{"compound": "Mo(110) (clean surface)", "system": "ordered monolayer of the thiol C12H23F3S (R-SH → RS* + ½ H2, R = 12,12,12-trifluorododecyl), 2-molecule cell, 4.09 molecules/nm²", "method": "rev-vdW-DF2", "no. of gauche bonds in tails [per cell]": 0, "average number of bonds between adsorbate and surface, N_b [per molecule]": 3, "avg. bond length, adsorbate S to substrate Mo [Å]": 2.46}
{"compound": "C2H2* dissociation to CHC* + H* at the (111) surface of copper", "method": "RPBE//rev-vdW-DF2", "E_a from the adsorbed reactant [eV]": 1.75, "TS energy vs. gas-phase reactant [eV]": 0.99}